DFT results

crystal, case, functional, remark, result
"dried amorphous SiO2, with strained, exposed Si and 1.4 free OH per nm²", "reaction SiCl4 → SiCl3* + Cl*, 1.45 nm² cell, gas at 10 Pa", transition-state theory on optB88-vdW//r2SCAN+rVV10, r2SCAN+rVV10 missed its lab check on sticking probabilities; one patch of a glass that a learned potential made; the slab has a lower form; with estimated vibrations, "lg(k/s⁻¹) for the reaction starting from the adsorbed state, 250 °C 1.4"
SiCl2CH3 adsorbed on the Cu (111) facet, -, rev-vdW-DF2, -, q_ads (Bader) -0.13 e; change in work function due to adsorption of one adsorbate per 0.9 nm² -0.18 eV; highest unscaled harmonic adsorbate frequency ω_max 3028 cm^-1